First-principles data

At the r2SCAN level, Sr₄As₂HBr [R3̄m, #166] shows a V/N of 30.3 Å^3/atom. At the PET-OMAD-S (machine-learned potential) level, Ge₂Si [I4̄m2, #119] shows a V/N of 21.7 Å^3/atom.